{"formula": "CuVO4", "sg": "No. 74", "xc": "phonons at Γ and the response to a field (r2SCAN+U+rVV10)", "polar phonon's effective energy [meV]": 44}
{"formula": "RbLaS4", "sg": "No. 125", "xc": "r2SCAN meta-GGA", "lattice thermal conductivity along a at 300 K by the Boltzmann equation in r2SCAN [W/(m K)]": 2.55, "lattice thermal conductivity along b at 300 K by the Boltzmann equation in r2SCAN [W/(m K)]": 2.55, "lattice thermal conductivity along c at 300 K by the Boltzmann equation in r2SCAN [W/(m K)]": 1.21, "free path beyond which half of the heat is carried at 300 K by the Boltzmann equation in r2SCAN [nm]": 19.9, "mean lattice thermal conductivity with one isotope of each element at 300 K by the Boltzmann equation in r2SCAN [W/(m K)]": 2.11, "share of the heat-carrying phonons' scattering that is by four-phonon collisions at 300 K by the Boltzmann equation in r2SCAN [%]": 8.9}
{"formula": "Sc2ZrAg", "sg": "No. 225", "xc": "r2SCAN meta-GGA", "density [g/cm³]": 5.55, "energy above competing phases [meV/atom]": 205, "states at Fermi level [per eV per atom]": 0.52}
{"formula": "Mg2ZnSe2S", "sg": "Cc", "xc": "DD-RSH-CAM with spin-orbit coupling", "calculated excess of the least direct gap over the band gap by DD-RSH-CAM [eV]": 0.00}
{"formula": "TiTa2Mo", "sg": "No. 216", "xc": "r2SCAN+rVV10", "ratio of the second-greatest to the greatest of the three principal plasma energies": 1, "share of sunlight that a flat surface absorbs [%]": 33, "transmittance of daylight through a film 10 nm thick [%]": 31, "plasmonic quality −ε1/ε2 at 633 nm": 0.15, "reflectance at 633 nm [%]": 48, "contrast of the reflectance between polarisations at 633 nm [points]": 0}
{"formula": "ScNbNi2Sn2", "sg": "No. 160", "xc": "r2SCAN+rVV10", "volume [Å³/atom]": 18}
{"formula": "Y4Zr3O12", "sg": "No. 2", "xc": "HSE06 hybrid DFT", "volume [Å³/atom]": 13}
{"formula": "spinel nickel orthogermanate", "case": "temperature: 300, grain: 1", "xc": "r2SCAN+U", "share of the heat-carrying phonons' scattering that is by four-phonon collisions at 300 K by the Boltzmann equation in r2SCAN+U [%]": 3.2, "free path beyond which half of the heat is carried at 300 K by the Boltzmann equation in r2SCAN+U [nm]": 182.5}